{"compound": "RuF₅ on B/Ru(0001) at an B precoverage of 23.6 atoms/nm²", "system": "simulation cell of 1.02 nm² in the surface plane", "method": "rev-vdW-DF2", "remark": "the surface itself rearranges; the layer rearranges into a higher form than its reference, and a lower one may exist; an adsorbed state may be short-lived; it may split as it lands; the layer has a lower arrangement that the search missed; the search may have missed a lower arrangement of the layer", "net Bader charge on the adsorbate [e]": -2.49, "work function change on adsorption [eV]": 0.94, "highest harmonic wavenumber of the adsorbate [cm-1]": 610}
{"compound": "H* on Si-terminated tetragonal WSi₂(112) pre-covered with 9.6 CO nm⁻²", "system": "simulation cell of 1.24 nm² in the surface plane", "method": "rev-vdW-DF2", "remark": "the surface itself rearranges; the layer rearranges into a lower form than its reference; the search may have missed a lower arrangement of the layer; may include a further rebuilding of the surface; the layer is metastable", "net Bader charge on the adsorbate [e]": -0.57, "work function change on adsorption [eV]": 0.08, "highest harmonic wavenumber of the adsorbate [cm-1]": 2121}
{"compound": "HCO* on Mo(321) at an acac precoverage of 1.8 nm⁻²", "system": "1.67 nm² cell, acac: acetylacetonate", "method": "rev-vdW-DF2", "remark": "the layer has a lower arrangement that the search missed", "net Bader charge on the adsorbate [e]": -1.21, "work function change on adsorption [eV]": 0.03, "highest harmonic wavenumber of the adsorbate [cm-1]": 2908}
{"compound": "RhO(acac) on Rh(100)", "system": "acac: acetylacetonate", "method": "rev-vdW-DF2", "net Bader charge on the adsorbate [e]": -1.05, "work function change on adsorption (one adsorbate per 1.16 nm²) [eV]": -0.79, "highest harmonic wavenumber of the adsorbate [cm-1]": 3041}
{"compound": "CCHCHCHC adsorbate on Ir(100)", "method": "rev-vdW-DF2", "net Bader charge on the adsorbate [e]": -0.62, "work function change on adsorption (one adsorbate per 1.19 nm²) [eV]": -0.76, "highest harmonic wavenumber of the adsorbate [cm-1]": 3077}
{"compound": "Ni(PF3)4 adsorbed on Al/Ni-terminated NiAl(110) precovered with 1.8 CH3CH(CH2)CH3 per nm²", "system": "1.64 nm² cell", "method": "rev-vdW-DF2", "net Bader charge on the adsorbate [e]": -0.13, "work function change on adsorption [eV]": 0.08, "highest harmonic wavenumber of the adsorbate [cm-1]": 896}
{"compound": "SiCl₂SiCl₃/HfSi(210) adsorption system (Si-terminated surface, crystal axes chosen so that b < c < a)", "method": "rev-vdW-DF2", "remark": "some starts fell apart, so it may be short-lived", "net Bader charge on the adsorbate [e]": -0.91, "work function change on adsorption (one adsorbate per 1.07 nm²) [eV]": 0.30, "highest harmonic wavenumber of the adsorbate [cm-1]": 551}
{"compound": "SiH3Cl adsorbed on Si-terminated Mo3Si(110) precovered with 7.4 Br per nm²", "system": "1.35 nm² cell", "method": "rev-vdW-DF2", "net Bader charge on the adsorbate [e]": 0.00, "work function change on adsorption [eV]": -0.10, "highest harmonic wavenumber of the adsorbate [cm-1]": 2196}